DFT results

PBEsol + Landauer transport predicts that substitutional Al (on Ti) at the (011) twin interface in Strukturbericht C54 TiSi₂ (3.53 solute atoms per nm², with a the shortest axis and c the longest) (remark: the same calculation in r2SCAN missed its lab check on pure metals' clean boundaries; may not be converged) has an excess specific resistance relative to the clean boundary of 1.2 fΩ m², a specific resistance of 1.98 fΩ m², a mean electron reflection probability of 54.8 % and an area-normalized Landauer conductance of 0.2765 ×10¹⁵ S/m².

LAK + Landauer transport gives Ag substituting for Si at the Σ11 (113)[1-10] symmetric tilt grain boundary in fluorite CoSi2 (1.07 solute atoms per nm²) (remark: the same calculation in r2SCAN missed its lab check on pure metals' clean boundaries; may not be converged) an excess specific resistance relative to the clean boundary of 0.18 fΩ m², a specific resistance of 2.24 fΩ m², a mean electron reflection probability of 64.0 % and an area-normalized Landauer conductance of 0.2857 ×10¹⁵ S/m².

PBEsol + Landauer transport gives Ta at the symmetric (10-13)[1-210] tilt GB in Ru (hcp) (substituting for Ru, 1.5 solute atoms per nm²) (remark: the same calculation in r2SCAN missed its lab check on pure metals' clean boundaries; may not be converged) an excess specific resistance relative to the clean boundary of 0.063 fΩ m², a specific resistance of 0.383 fΩ m², a mean electron reflection probability of 40.2 % and an area-normalized Landauer conductance of 1.049 ×10¹⁵ S/m².

PBEsol + Landauer transport gives B at the Σ9 (221)[1-10] symmetric tilt boundary in face-centred cubic Cu (interstitial, 1.3 solute atoms per nm²) (remark: the same calculation in r2SCAN missed its lab check on pure metals' clean boundaries; may not be converged) an excess specific resistance relative to the clean boundary of 0.010 fΩ m², a specific resistance of 0.256 fΩ m², a mean electron reflection probability of 22.6 % and an area-normalized Landauer conductance of 0.8822 ×10¹⁵ S/m².

PBEsol + Landauer transport gives Ag-for-Ni substitution at the (110) twin boundary of MnP-structure NiSi (2.94 solute atoms per nm²) (remark: the same calculation in r2SCAN missed its lab check on pure metals' clean boundaries; may not be converged) an excess specific resistance relative to the clean boundary of 0.020 fΩ m², a specific resistance of 1.17 fΩ m², a mean electron reflection probability of 41.9 % and an area-normalized Landauer conductance of 0.3582 ×10¹⁵ S/m².

r²SCAN + Landauer transport predicts that the fcc Rh Σ11 (113)[1-10] symmetric tilt GB with Sc at the boundary (substituting for Rh, 1.19 solute atoms per nm²) (remark: this method missed its lab check on pure metals' clean boundaries; may not be converged) has an excess specific resistance relative to the clean boundary of 0.067 fΩ m², a specific resistance of 0.261 fΩ m², a mean electron reflection probability of 38.1 % and an area-normalized Landauer conductance of 1.461 ×10¹⁵ S/m².

r²SCAN + Landauer transport predicts that S at the Σ3 (112)[1-10] symmetric tilt grain boundary in fcc Ir (substituting for Ir, 2.76 solute atoms per nm²) (remark: this method missed its lab check on pure metals' clean boundaries; may not be converged) has an excess specific resistance relative to the clean boundary of 0.119 fΩ m², a specific resistance of 0.694 fΩ m², a mean electron reflection probability of 58.1 % and an area-normalized Landauer conductance of 0.8376 ×10¹⁵ S/m².

PBEsol + Landauer transport gives Al at the Σ19 (116)[1-10] symmetric tilt grain boundary in bcc Mo (substituting for Mo, 1.63 solute atoms per nm²) (remark: the same calculation in r2SCAN missed its lab check on pure metals' clean boundaries; may not be converged) an excess specific resistance relative to the clean boundary of 0.064 fΩ m², a specific resistance of 0.884 fΩ m², a mean electron reflection probability of 52.9 % and an area-normalized Landauer conductance of 0.5986 ×10¹⁵ S/m².

r²SCAN + Landauer transport predicts that substitutional Ti on the Mo site at the (112)[1-10] symmetric tilt grain boundary of C11b MoSi₂ (2.44 solute atoms per nm²) (remark: this method missed its lab check on pure metals' clean boundaries; may not be converged; sensitive to the cell, as the crystal has few channels) has an excess specific resistance relative to the clean boundary of 12.2 fΩ m², a specific resistance of 27.0 fΩ m², a mean electron reflection probability of 77.8 % and an area-normalized Landauer conductance of 0.02882 ×10¹⁵ S/m².

r²SCAN + Landauer transport predicts that W substituting for Al at the Σ3 (112)[1-10] symmetric tilt grain boundary in CsCl-type NiAl (2.49 solute atoms per nm²) (remark: this method missed its lab check on pure metals' clean boundaries; may not be converged) has an excess specific resistance relative to the clean boundary of 0.526 fΩ m², a specific resistance of 0.817 fΩ m², a mean electron reflection probability of 46.1 % and an area-normalized Landauer conductance of 0.5641 ×10¹⁵ S/m².

PBEsol + Landauer transport predicts that Cu substituting for Al at the Σ3 (112)[1-10] symmetric tilt grain boundary in L12 Al3Sc (0.61 solute atoms per nm²) (remark: the same calculation in r2SCAN missed its lab check on pure metals' clean boundaries; the solute hardly binds there; the solute's site lies off the boundary plane; may not be converged) has an excess specific resistance relative to the clean boundary of 0.1 fΩ m², a specific resistance of 1.83 fΩ m², a mean electron reflection probability of 50.8 % and an area-normalized Landauer conductance of 0.2775 ×10¹⁵ S/m².

r²SCAN + Landauer transport gives S substituting for Al at the (211) twin boundary in θ-CuAl2 (1.36 solute atoms per nm²) (remark: this method missed its lab check on pure metals' clean boundaries; may include another fault beside the boundary; may not be converged) an excess specific resistance relative to the clean boundary of 0.151 fΩ m², a specific resistance of 1.06 fΩ m², a mean electron reflection probability of 50.3 % and an area-normalized Landauer conductance of 0.4728 ×10¹⁵ S/m².